DFT results

crystal, case, method, remark, quadrupole coupling C_Q of ¹⁷O [MHz]
low-density a-InGaZnO4 model with ρ = 5.53 g·cm⁻³, "O atom (bonded to 3 In and 1 Ga; 3.34 Å from the defect) at an O vacancy (charge +2; the missing O was bonded to 3 In and 1 Ga; nearest metals Ga at 2.1 Å, In at 2.3 Å, In at 2.6 Å, In at 2.6 Å and Ga at 3.3 Å)", LAK on r2SCAN geometries, such values missed their lab check; a learned potential made the glass; includes a lasting rearrangement of the glass, -1.94